formula	symmetry	method	remark	energy of mixing from Rb2TiBrCl5 and K2TiBrCl5 in the I4mm structure [meV/atom]
orthorhombic KRbTiBrCl5	Imm2, No. 44	DFT-PBEsol	doubtful: the cell and its end members may not have kept one structure	0.517